{"compound": "InGa2N3", "space_group": "No. 156", "system": "neutral nitrogen vacancy (site 3 of 6), 36-atom cell, μi = μi(pure element)", "method": "PBE", "formation energy E_f [eV]": 2.52}
{"compound": "Al5P2As3", "space_group": "No. 160", "system": "neutral interstitial oxygen atom, 40-atom cell, μi = μi(pure element)", "method": "r2SCAN", "formation energy E_f [eV]": -2.09}